First-principles data

KAg2AlF6 in R-3, Pb at the Al position, 1/4 substitution
functional: r2SCAN+rVV10
energy of substitution: 7.53 eV

Nb3Si2 in P4/mbm, Au at the Si position, 1/12 substitution
functional: PET-OMat-S (machine-learned potential)
energy of substitution: 1.41 eV

BaCa2MgSe4 in Cmcm, Te at the Se position (next to 4 Ca), 1/16 substitution
functional: PET-OMat-S (machine-learned potential)
energy of substitution: 0.61 eV

Ta5AlSi2 in Fmmm, Pb at the Al position, 1/4 substitution
functional: BLYP
remark: doubtful: it includes the strain energy of another functional's geometry
energy of substitution: 2.57 eV

Ca2PdNi3As4 in P-4m2, In at the Pd position, 1/4 substitution
functional: PBEsol
energy of substitution: 1.21 eV

VNi2Ga in I4/mmm, Nb substituting for V, 1 in 8
functional: PBEsol
energy of substitution: -0.11 eV

ZrWC2 in P3, Hf at the Zr position (6-fold site), 1/9 substitution
functional: HSE06
remark: doubtful: it includes the strain energy of another functional's geometry
energy of substitution: -0.07 eV

Ta3Mo8 in C2/m, Nb at the Ta position (site 2 of 2), 1/9 substitution
functional: r2SCAN
energy of substitution: 0.18 eV

Co5Pd3 in I4/mmm, Ni at the Co position (next to 8 Co and 4 Pd), 1/20 substitution
functional: r2SCAN
remark: doubtful: it includes the strain energy of another functional's geometry
energy of substitution: -0.03 eV

SrBi2O6 in P-31m, Y substituting for Sr, 1 in 6
functional: GAM
remark: doubtful: it includes the strain energy of another functional's geometry
energy of substitution: -1.39 eV

La4Ni3O8 in Fmmm, Cl substituting for O (site 1 of 3), 1 in 16
functional: HSE06
remark: doubtful: it includes the strain energy of another functional's geometry
energy of substitution: -0.76 eV

BaHf4S8 in R-3m, Cl substituting for S (site 2 of 2), 1 in 16
functional: optPBE-vdW
remark: doubtful: it includes the strain energy of another functional's geometry
energy of substitution: 0.50 eV